Calculated properties

compound, space group, system, functional, remark, result
Mg5Ag3, "Cmmm, orthorhombic", -, DFT (r2SCAN), -, density 4.930 g/cm3; mean distance to the closest neighbouring atom 2.860 angstrom; lattice parameter along the a axis 6.743 angstrom; cell length b 9.450 angstrom; c-axis lattice parameter 4.706 angstrom; mean distance between the Ag site and its first-shell neighbors 2.937 angstrom
Mo3MnIn2C2, "P3m1, trigonal", -, PBEsol+DMFT, -, maximum long-time d-shell magnetic moment in the paramagnetic phase 1.980 μB; max. instantaneous d moment 2.673 μB
Cs3RbOI2, "Immm, orthorhombic", +1% (001) biaxial strain, DFT (r2SCAN), -, volume per atom 46.4 Å³/atom
Ba2CdSeO6, Fm-3m, -, hybrid DFT (HSE06), -, volume per atom 13.6 Å³/atom
1T-hafnium(IV) selenide, "P-3m1, trigonal", "uniaxial strain ∥ [0001]: +3%, transverse dimensions constant", DFT (LDA), -, strain energy 1.933 meV per atom; uniaxial normal stress (compression negative) 1.147 GPa
CsRbNiC2, P-6m2, -, HISS+SOC, without LO-TO splitting, ω_max(Γ) 1904 cm⁻¹
Na2HgSnSSe3, Cm, -, DFT (PBEsol), -, m_e* 0.13 m₀
HfZrIr2Co2In2, "P-4m2, tetragonal", -, DFT (r2SCAN), -, magnetic moment 0.26 μ_B/atom
MnGeF4, "R-3m, rhombohedral", -, LDA+U, -, largest local spin magnetic moment μ_spin 4.684 μB
La2PbI2, "R-3m, rhombohedral", -0.5% (001) biaxial strain, DFT (LDA), -, strong-absorption edge at α = 10 × 10⁴ cm⁻¹ 0.537 eV; reflectivity at 589 nm 27.83 %; real refractive index (589 nm) 2.443; k (589 nm) 1.298; real refractive index (193 nm) 1.100; k (193 nm) 1.829
YNi2Ga, "P63/mmc, hexagonal", -1.5% (0001) biaxial strain, BEEF-vdW, -, calculated bandgap 0.00 eV
HfFePd6, P4/mmm, "-2.4% biaxial strain in the (001) plane, other dimensions held", DFT (PBEsol), -, strain energy 25.29 meV per atom; mean in-plane stress (negative in compression) -12.12 GPa
Al3Te2Se2, "C2/m, monoclinic", -, hybrid DFT (HSE06), -, "near-Fermi-level density of states (DOS, window half-width ≈ 0.2 eV) 0.206 states/eV per atom"
Ta3MoW2C3, "P3m1, trigonal", -, hybrid DFT (HSE06), -, calculated bandgap 0.00 eV
U3ReO12, "Im-3m, cubic", +0.75% (110) biaxial strain, LDA+U, -, magnetic moment 0.06 μ_B/atom
BaCaAl4O8, "Pm, monoclinic", -2.25% (100) biaxial strain, hybrid DFT (HSE06), doubtful: two programs disagree under PBEsol, strain energy 10.84 meV per atom
Zr6O3N, "R32, rhombohedral", "R32 site ordering, fraction of unlike pairs = 50%", SevenNet-l3i5 (machine-learned potential), -, bulk modulus 207 GPa
baddeleyite-type TaNO, -, 10 GPa, DFT (PBEsol), -, m_e* 0.72 m₀
Mg2GdCu, "I4/mmm, tetragonal", constrained to the Mg2GdAg lattice, DFT (r2SCAN), -, shear sound speed (polycrystalline) 1.444 km/s; Debye temperature from elastic wave velocities 172.9 K
CaC2-III, C2/m, -, MS2, -, m_e* 0.51 m₀
La6TiNbBi10, "P-31m, trigonal", "+1% biaxial strain parallel to (0001), zero out-of-plane strain", DFT (PBEsol), -, calculated bandgap 0.00 eV
SnGeSi7C3, "Cm, monoclinic", -3% (001) biaxial strain, DFT (r2SCAN), -, calculated bandgap 0.00 eV
M-type lutetium orthotantalate, -, -1% (001) biaxial strain, SOGGA11, -, hole conductivity effective mass (directional harmonic mean) 2.018 m₀
WCo5Pd2, "Fmmm, orthorhombic", -, DFT (PBEsol), -, density 11.97 g/cm3; mean distance to the closest neighbouring atom 2.489 angstrom; lattice parameter along the a axis 5.174 angstrom; cell length b 7.062 angstrom; c-axis lattice parameter 10.50 angstrom; average Co-site bond length (12 nearest neighbors) 2.563 angstrom